Computed values

## AlH₂I adsorbed on θ-CuAl₂(101) (Al/Cu-terminated)
r2SCAN+rVV10//rev-vdW-DF2 results
remark: the same calculation in rev-vdW-DF2 missed its lab check
adsorption energy (negative if bound): -1.82 eV
formation energy (against Al(s), HI(g) and H2(g)): -1.81 eV